DFT results

1. CsCl-type MnNi, (210) facet: r²SCAN surface energy 2.21 J m-2
2. rhombohedral Al1 Os1 Ru6 Ti6 [R-3], (01-12) facet: r²SCAN surface energy 3.08 J m-2
3. orthorhombic Nb8 O1 [Fmmm], (102) facet: r²SCAN surface energy 2.34 J m-2
4. orthorhombic Al4 Pt1 Sr1 [Pmma], (001) facet: r²SCAN surface energy 0.83 J m-2
5. hexagonal Se2 Zr1 [P63/mmc], (10-10) facet: r²SCAN surface energy 0.63 J m-2
6. orthorhombic Ru1 Tm3 [Pnma], (010) facet: r²SCAN surface energy 1.16 J m-2
7. orthorhombic Ca1 I4 Sr1 [P212121], (301) facet: r2SCAN+rVV10 (remark: perhaps lowered by a distortion) surface energy 0.32 J m-2
8. rhombohedral Al3 Cu1 Lu2 [R-3m], (01-12) facet: r²SCAN surface energy 1.55 J m-2
9. tetragonal Pb2 Se3 Sr2 Te1 [I4/mmm], (105) facet: r2SCAN+rVV10 surface energy 0.54 J m-2
10. orthorhombic N12 Sc11 Zn1 [Cmmm], (010) facet: GGA-PBEsol surface energy 1.27 J m-2
11. monoclinic Ba24 I29 Li1 Sb6 [Cm], (201) facet: r²SCAN (remark: may be polar) surface energy 0.19 J m-2
12. cubic Co3 Fe4 Ir1 [Im-3m], (321) facet: r²SCAN surface energy 2.70 J m-2
13. WMoO6 [P3], (10-10) surface: r²SCAN surface energy 0.54 J m-2
14. AgWO3 [Pm-3m], (211) surface: r²SCAN (remark: perhaps lowered by a distortion) surface energy 1.01 J m-2
15. monoclinic B3 Be1 La1 O7 [Pc], (10-1) facet: r²SCAN (remark: may be polar) surface energy 1.45 J m-2
16. orthorhombic As1 Ga3 In1 Sb3 [Pmn21], (110) facet: r²SCAN surface energy 0.46 J m-2
17. cubic PbTiO3 [Pm-3m], (100) facet: r²SCAN surface energy 0.76 J m-2
18. monoclinic Ga1 Mn2 Ni3 [C2/m], (100) facet: r²SCAN surface energy 1.59 J m-2
19. cubic Al2 Ir4 Sb3 Ta3 [P-43m], (221) facet: r2SCAN+rVV10 (remark: may be polar) surface energy 2.22 J m-2
20. Sn2(CN2)3 [R-3c], (10-14) surface: r²SCAN surface energy 0.16 J m-2
21. rhombohedral Cu3 Ir3 Ru1 Te16 Zn1 [R-3], (2-1-16) facet: r2SCAN+rVV10 surface energy 0.63 J m-2
22. LaMnTi2O6 [P42/nmc], (210) surface: r²SCAN surface energy 1.46 J m-2
23. rhombohedral Ag1 Pd1 [R-3m], (0001) facet: r²SCAN surface energy 0.97 J m-2
24. Ba3Si6O12N2 [Cm], (111) surface: r²SCAN surface energy 0.95 J m-2
25. cubic C7 Ta2 Ti6 [Fm-3m], (100) facet: r²SCAN surface energy 1.87 J m-2
26. Mg4CdS5 [I-4], (312) surface: r2SCAN+rVV10 surface energy 0.74 J m-2
27. tetragonal Ge3 Sc1 Ta4 [I4/mcm], (100) facet: r²SCAN surface energy 2.06 J m-2
28. tetragonal K2 Na13 [P42/mnm], (301) facet: r²SCAN surface energy 0.20 J m-2
29. rhombohedral Nb1 S2 Sn1 [R-3m], (01-12) facet: r2SCAN+rVV10 surface energy 0.52 J m-2
30. CoGa2O4 [Imma], (001) surface: r²SCAN (remark: may be polar) surface energy 1.48 J m-2
31. rhombohedral Cu2 Ni1 Th1 [R-3m], (01-15) facet, spin-unpolarized: r²SCAN (remark: perhaps lowered by a distortion) surface energy 1.43 J m-2
32. orthorhombic B2 Ni1 Rh1 W2 [Pmn21], (012) facet, spin-unpolarized: r²SCAN surface energy 3.10 J m-2